Computed values

[LAK on r²SCAN geometries] amorphous InGaO_x (In/Ga = 1/5), O atom (bonded to 1 In and 2 Ga; 3.76 Å from the defect) at interstitial H (charge +1; as a hydroxyl; nearest metals Ga at 2.4 Å, Ga at 2.5 Å, In at 2.7 Å, Ga at 2.8 Å and Ga at 3.0 Å) (remark: such values missed their lab check; a learned potential made the glass): ¹⁷O quadrupole coupling C_Q (eQV_zz/h) = 3.69 MHz
[B3LYP-D4/C-PCM] first TS on the Si-N cleavage pathway for H2PO4⁻ attack on the silicon nitride model cluster Si(OH)3-NHSiH3 (solvent: water), 3 further explicit waters, etchant at 1 mol/L, associative path; at this point: Si-O forms and H transfer: length of the Si–N bond to the leaving group = 1.892 Å, magnitude of the imaginary wavenumber = 150 cm-1, d(Si–O) of the forming bond = 2.296 Å, angle between the forming bond and the leaving-group bond = 170 °
[r2SCAN] β-silicon nitride, complex of a hafnium-for-silicon substitution and a boron-for-silicon substitution, charge -1, C1 but nearly Cs symmetry, local vibrational mode: the 2nd highest of 3, in a phonon gap: fractional contribution of the defect's boron atom to the kinetic energy of the mode = 0.21, KE(N)/KE(mode) for N at 1.58 Å from defect B (higher ratio of 2 such atoms) = 0.12, fractional contribution to the kinetic energy of the mode from one nitrogen atom located 1.51 Å from the defect boron = 0.09, fractional contribution of a nearby nitrogen atom to the kinetic energy of the mode (greater of 2 such contributions) = 0.09, squared amplitude of the normalized mass-weighted eigenvector on a nearby N atom (smaller value of 2 such atoms) = 0.09, fraction of the mode's kinetic energy on an N atom 1.58 Å from the defect's B (smaller fraction of 2 such atoms) = 0.04
[rev-vdW-DF2 on r²SCAN+rVV10 geometries] Al2O3 with an amorphous structure, reaction Al-O + H2 → Al-H + H-O of one molecule with one Al-O bond, bond selected as typical, Al–O distance 1.79 Å, first shell of 5 O for the attacked Al and 3 Al for the leaving O, Al–O–Al angles involving the bond 121°, 129° (remark: not checked against measurements; a learned potential made the glass; the search is unsure in glasses with a metal): relative energy ΔE of the reactant complex (free gas + empty glass = 0) = 1.06 eV
[r²SCAN+rVV10 on rev-vdW-DF2 geometries] Li (single atom) / free-standing pristine 1L 1H-TaS2 (remark: not checked against measurements; noisy, as this method makes the sheet falsely magnetic): through-sheet diffusion barrier from where the atom lands = 4.73 eV
[PBEsol ΔSCF on r²SCAN+rVV10 geometries] hydroxylated m-HfO2(-111) with terminal and bridging OH coverages of 2.3 and 2.3 nm⁻², surface O atom (bonded to H and Hf, and to Ru of the adsorbate; accepting an H bond from O; 0.1 Å above the adsorbate-free surface's top heavy atom) beside intact adsorbed RuO4, at a coverage of 0.76/nm² (remark: its lab check passed, but had no case like this): oxygen 1s ionisation energy referred to the adsorbate-free surface's vacuum level after calibration against a single measured line = 536.68 eV, O 1s binding energy shift relative to the substrate peak = 1.33 eV
[r2SCAN] glassy InGaZnO4, Ga atom (bonded to 3 O and 2 H; to 4 O without the defect; 1.69 Å from the defect) at an O vacancy holding two H (charge 0; as two H on metals; the missing O was bonded to 2 Ga and 1 Zn; nearest metals Ga at 1.7 Å, Ga at 1.9 Å, Zn at 2.0 Å, Zn at 3.8 Å and In at 3.9 Å) (remark: such values missed their lab check; a learned potential made the glass): ⁷¹Ga quadrupole coupling C_Q (eQV_zz/h) = 20.2 MHz, asymmetry parameter η of the electric field gradient tensor = 0.44
[RPBE] Al self-diffusion in bulk fcc Al (remark: the same calculation in r2SCAN missed its lab check): migration barrier of the Al vacancy = 0.60 eV, migration barrier of the Al self-interstitial = 0.11 eV
[HSE06-D3(BJ)//r²SCAN+rVV10] half-OH, half-H terminated Si(100)-(2×1) surface (one of each per dimer, every OH on the same side of the row), etch step (*Si)2(*SiH)Si(OH) + HCl(g) → (*Si)2(*SiH)SiCl + H2O(g) (HCl replacing OH), 1.18 nm² surface cell (remark: not checked against measurements): adsorption energy of the reactant in the initial state, negative when bound = -0.52 eV, E_rxn, isolated reactants to isolated products = -0.29 eV, ΔE from separated reactants to adsorbed products, prior to desorption = -0.73 eV, product desorption energy = 0.43 eV
[HSE06] bixbyite indium(III) oxide, complex of a silicon-for-indium substitution and a nitrogen-for-oxygen substitution, charge +1, spin 1/2, on the In site with 6 O at a mean 2.19 Å, about C1 symmetry, nucleus: N with 3 In at 2.08 to 2.14 Å, part of the defect and with the most spin (remark: this charge is never the stable one): principal component of A(¹⁴N) with the smallest absolute value = -9.62 MHz, intermediate-magnitude principal value of the ¹⁴N hyperfine tensor = -10.0 MHz, largest-magnitude principal value of the ¹⁴N hyperfine tensor = 111 MHz, part of the ¹⁴N hyperfine constant a_iso due to core-electron spin polarization = -42.3 MHz
[r²SCAN+rVV10] methylated amorphous SiO2 as a model for SiOCH, with 2.8 Si–CH3 nm⁻² and 1.4 OH nm⁻², bis(2,4-dimethylpentadienyl)ruthenium adsorbed on a full inhibitor layer of bis(dimethylamino)dimethylsilane (bound by SiMe2(NMe2)2 + H* → SiC4H12N* + C2H7N; 0.7 per nm²), 1.45 nm² supercell (remark: not checked against measurements; one patch of a glass that a learned potential made; the slab may have a lower form): adsorption energy for molecular (undissociated) adsorption, negative if favourable = -0.73 eV
[r²SCAN-D4//ωB97X-D3(BJ)] gas-phase dissociative electron attachment e⁻ + HfF2(NMe2) → HfF(NMe2) + F⁻ (remark: not checked against measurements): thermodynamic threshold energy at 0 K = 3.93 eV
[rev-vdW-DF2] SiH-covered Rh(211), surface cell area 1.07 nm² (remark: at best metastable in rev-vdW-DF2): average formation energy per adsorbate at a coverage of 16.9 nm⁻², relative to gas-phase SiH4 and H2 = -1.19 eV
[r²SCAN ΔSCF] beta-gallium(III) oxide (space group C2/m, no. 12), complex of a gallium monovacancy and an aluminum-for-gallium substitution, charge -3, on the Ga site with 4 O at 1.84 to 1.87 Å, atom: O with 1 Al at 1.87 Å and 2 Ga at 1.91 Å, 1.8 Å from the defect (remark: such values missed their lab check): O 1s BE shift referenced to the same crystallographic site in the pristine host = -1.87 eV, ΔEB(O 1s) relative to the perfect-crystal O site average = -2.09 eV, O 1s BE shift due to initial-state effects, relative to the same lattice site in the pristine bulk = -2.05 eV, final-state relaxation contribution to the O 1s BE shift from the perfect-lattice value at the same site = 0.18 eV
[RPBE on r²SCAN geometries] W (space group Im-3m), Cu migration by the vacancy mechanism, on W's site, paired with a vacancy of W (remark: the same calculation in r2SCAN missed its lab check on differences between solutes): Ea for diffusion, equilibrium cv = 4.75 eV, Ea for diffusion at constant cv = 1.51 eV
[B2GP-PLYP-D3(BJ)//ωB97X-D3(BJ)] reaction NiI(NH2)(g) + e⁻ → Ni(NH2)⁺(g) + I⁻(g) + e⁻ (remark: not checked against measurements): thermodynamic threshold energy at 0 K = 7.20 eV
[PBE0-D3(BJ)//ωB97X-D3(BJ)] gas-phase dissociation Si(vinyl)Cl2 → SiCl2 + C2H3 (remark: not checked against measurements): dissociation energy at 0 K = 2.50 eV
[PBE0-D3(BJ)//ωB97X-D3(BJ)] gas-phase ion-pair formation e⁻ + Ta(NEt)F3 → Ta(NEt)F2⁺ + F⁻ + e⁻ (remark: not checked against measurements): thermodynamic threshold energy at 0 K = 11.06 eV
[one-shot HSE06 on r²SCAN+rVV10 orbitals and geometries] a free-standing (100) film of 6 cation layers cut from brookite (Pbca) TiO2, indexed on a 9.2 × 5.4 × 5.1 Å cell, with 1 × (3 O replaced by 2 N) on each face per 28 Å² cell (remark: this method missed its lab check; the k-mesh can miss a band edge): ionisation potential from the bulk valence band maximum averaged over the two faces = 7.41 eV
[r²SCAN+rVV10] tetragonal (P42/nmc) phase of Hf0.5Zr0.5O2 doped with Yb on 18.8% of cation sites, with 4.69% of the O sites vacant for charge compensation, zero external stress, random alloy modelled by one Hf13Zr13Yb6O61 SQS (remark: nearer to cubic than to tetragonal): mean BEC of Yb = 3.90 e, mean BEC of Hf = 5.19 e, mean BEC of Zr = 5.33 e, mean BEC of O = -2.63 e
[r²SCAN on HSE06 geometries] wurtzite gallium(III) nitride (space group P6_3mc, no. 186), sodium-for-gallium substitution, charge -1, spin 1/2, about Cs symmetry, nucleus: Na with 4 N at 2.19 to 2.26 Å, part of the defect, 2.26 Å from the atom with the most spin: CQ(²³Na) = 5.43 MHz, ∫(ρ↑ − ρ↓) dV over the atom's Voronoi cell = 0.021 electrons
[r²SCAN+rVV10] layered hexagonal (held flat) GaN with La on 33.3% of the cation sites, clamped to the wurtzite phase's (0001) plane at +3% biaxial strain, one quasi-random Ga32La16N48 cell: effective coordination number of gallium = 3.4, mean bond length of gallium atoms = 1.937 Å, effective coordination number of lanthanum = 4.1, mean bond length of lanthanum atoms = 2.382 Å, effective coordination number of nitrogen = 2.6, mean bond length of nitrogen atoms = 1.957 Å
[r²SCAN+rVV10] otherwise clean Si(001)-2×1, with its top two layers of Ge, reaction H* + H* → H2(g) (recombinative desorption) at neighbouring atoms of two dimers in one row (Ge-H and Ge-H), 2.36 nm² surface cell (remark: this method missed its lab check on barriers; the reference surface relaxed to a lower form): activation energy = 1.41 eV, ΔE‡_rev (adsorbed products) = 0.54 eV
[B3LYP-D4/C-PCM] intermediate in the aqueous cleavage of the Ge-H bond of Ge(GeH3)2F-H (a cluster model of germanium) by HF2⁻, 3 further explicit waters, etchant at 1 mol/L, associative path; at this point: adduct: length of the Ge–H bond to the leaving group = 1.536 Å